Simulation summary

* polar orthorhombic (Pca21) HfO2 with Sc on 6.25% of the cation sites and P on 6.25% of the cation sites, stress-free, one quasi-random Hf28Sc2P2O64 cell: r²SCAN+rVV10 density 9.649 g/cc, effective polar phonon frequency ω_eff 285 1/cm
* amorphous Ga-Sn oxide (Ga:Sn = 1:1): r2SCAN (remark: a learned potential made the glass; this method missed its lab check) density 5.95 g/cm³
* solid Ce(C13H23)3 (C13H23 has SMILES C=C(C=C([CH2-])C(C)(C)C)C(C)(C)C), P-1 molecular crystal with 2 formula units in the primitive unit cell: rev-vdW-DF2 density 1.215 g/cc
* solid Mo(iPr-amd)(C5Me5)(C3H9NSi) (C3H9NSi has SMILES C[Si](C)(C)[N-2]), P21/c molecular crystal with 8 formula units in the primitive unit cell: rev-vdW-DF2 density 1.284 g/cc, lattice parameter along the unique axis 17.134 Å